MgZnO₂ [P3m1], ordered P3m1 structure with 17% unlike-atom pairs
functional: LDA
remark: doubtful: it includes the strain energy of another functional's geometry
formation energy per atom: -2.18 eV/atom

SiGe₇ [P3m1]
functional: PBEsol
formation energy per atom: 0.02 eV/atom

KTlSnF₆ [P3m1]
functional: PBE
formation energy per atom: -2.49 eV/atom

CsKH6PbO6 [R3]
functional: r²SCAN
formation energy per atom: -1.26 eV/atom

Be₂MnCo [Fm3̄m]
functional: PBEsol
formation energy per atom: -0.24 eV/atom

SnC [P6₃mc], P63mc before relaxation
functional: r²SCAN
formation energy per atom: 0.69 eV/atom

Pt3S2Se4 [C2/m]
functional: LDA
remark: doubtful: it includes the strain energy of another functional's geometry
formation energy per atom: -0.45 eV/atom

In₅SbAs₄ [I4̄m2]
functional: vdW-DF
formation energy per atom: -0.22 eV/atom

Ag₂CoSn [Pm], in the ferromagnetic phase
functional: LDA
remark: doubtful: it includes the strain energy of another functional's geometry
formation energy per atom: 0.18 eV/atom

ScPb2NbO6 [Amm2]
functional: PBE
formation energy per atom: -2.32 eV/atom

Bi₄P₂Te₅Se [P3m1]
functional: PBE
remark: doubtful: it includes the strain energy of another functional's geometry
formation energy per atom: -0.03 eV/atom

SnGeO4 [F-43m]
functional: PBE
formation energy per atom: -1.33 eV/atom